Calculated properties

Task: estimate the DFT-PBEsol result for Ti3W3Al2 (space group R32) (remark: without LO-TO splitting).
Answer: highest phonon wavenumber at q = 0 (without LO–TO splitting) 338 cm-1

Task: estimate the DFT (LDA) result for Ti2TaMo2 (space group R-3m) (remark: without LO-TO splitting).
Answer: highest phonon wavenumber at q = 0 (without LO–TO splitting) 258 cm-1